Calculated properties

Q: What does r2SCAN give for Rb(ClO4)Ne [No. 216]?
A: The formation energy per atom is -0.62 eV atom⁻¹.

Q: What does r2SCAN give for VMnCoB2 [Imm2]?
A: The largest atomic magnetic moment is 2.56 Bohr magnetons, the saturation magnetization is 0.48 T, the spin polarization ratio at the Fermi energy (absolute value) is 44 % and the min(E_non-FM) − EFM is 79 meV per magnetic atom.